DFT results

ScTe4 (P4/mcc) by MACE-MPA-0 (machine-learned potential) -> stiffness matrix element C44 8.91 GPa, Hill-averaged Poisson ratio 0.180, longitudinal sound velocity v_l (polycrystalline) 2.521 km/s, v_t (polycrystal) 1.575 km/s, Θ_D (elastic) 161.0 K
FeCu2Au (R-3m) by EAM (force field) -> polycrystalline shear modulus in the Voigt-Reuss-Hill approximation 30.14 GPa, polycrystalline Young's modulus (Hill) 83.84 GPa, stiffness matrix element C11 177.2 GPa, stiffness matrix element C12 103.1 GPa, stiffness matrix element C13 94.57 GPa, stiffness matrix element C33 217.9 GPa
Na2InBiCl6 (R3), on the lattice of Na2InBiBr6 by PBEsol -> directionally averaged hole effective mass (harmonic mean) 0.781 m0
Co4Si (I4/m), spins 120° spiral by LDA -> magnetic moment 0.0 μ_B/atom
TiCoGe (P-62m), external pressure of 10 GPa by r2SCAN -> lattice parameter a 6.065 Å, cell parameter along the c axis 3.636 Å, density ρ 7.717 g/cm³, mean nearest-neighbour distance 2.414 Å, min. Co–1NN distance 2.340 Å, maximum distance from Co to its first-shell neighbors 2.904 Å; vs experimental value: TiCoGe (Fe2P type, P-62m) at ambient pressure: a = 6.222, c = 3.728 Å
Ga5H9 (I4mm) by rev-vdW-DF2 (remark: doubtful) -> atomic volume 16 Å3/atom
Sr6CSeCl6 (P4/mmm), at the lattice parameters of Sr6CTeCl6 by r2SCAN -> mean nearest-neighbour distance 2.888 Å, average distance from the Se site to its 6 nearest neighbors 3.160 Å
W3Cu2Al4 (C2/m) by GAM -> density of states N(E) averaged over approximately E_F ± 0.2 eV 0.649 states/eV per atom
Sc2CrNi9 (P4/mmm), at the lattice parameters of Sc2CrPt9 by vdW-DF2 -> calculated E_gap 0.0 eV
In4NAsSb2 (P3m1) by PBEsol -> density of states N(E) averaged over approximately E_F ± 0.2 eV 0.225 states/eV per atom
Ba3Fe2SnO9 (P-3m1) by M06-SX -> calculated E_gap 0.0 eV
Mg2CdZnS4 (Cm) by r2SCAN -> atomic volume 22 Å3/atom
corundum-type V2O3 (R-3c), +2.25% shear strain between [0001] and [11-20] by r2SCAN -> mean nearest-neighbour distance 1.971 Å, min. V–1NN distance 1.969 Å, maximum distance from V to its first-shell neighbors 2.095 Å
Co2NiSn (P4/mmm), at the lattice parameters of Pd2NiSn by PBEsol -> mean nearest-neighbour distance 2.747 Å, average distance from the Co site to its 12 nearest neighbors 2.749 Å
Ga6TeSe2S3 (P3m1), under uniaxial strain of +0.5% in the [1-100] direction by HSE06+D3 -> lattice parameter a 3.739 Å, cell parameter along the c axis 24.32 Å, density ρ 4.525 g/cm³, mean nearest-neighbour distance 2.419 Å, min. Te–1NN distance 2.577 Å, maximum distance from Te to its first-shell neighbors 2.578 Å
MnRu3Al2 (P4/mmm), on the lattice of MnCo3Al2 by SCAN -> density of states N(E) averaged over approximately E_F ± 0.2 eV 0.443 states/eV per atom, spin polarization near E_F 19.20 %, maximum spin magnetic moment on a single atom 2.396 Bohr magnetons